First-principles data

When GeCO4 [Cc] is calculated with RPBE, the formation energy per atom is -1.02 eV atom⁻¹.

We ran MACE-MPA-0 (machine-learned potential) on ordered PbS0.5Te0.5 [Pmm2] (+3% biaxial strain in the (100) plane, other dimensions held) and found that its energy relative to the unstrained structure is 11.72 meV/atom and its average in-plane stress (tensile positive) is 1.770 GPa.

We ran SevenNet-l3i5 (machine-learned potential) on InGaAl2As2Sb2 [Cc] and found that its mean atomic volume is 28.2 A^3/atom.

When InSc2N3 [P-3m1] is calculated with DFT (LDA), the total (electronic + ionic) dielectric constant is 43.6.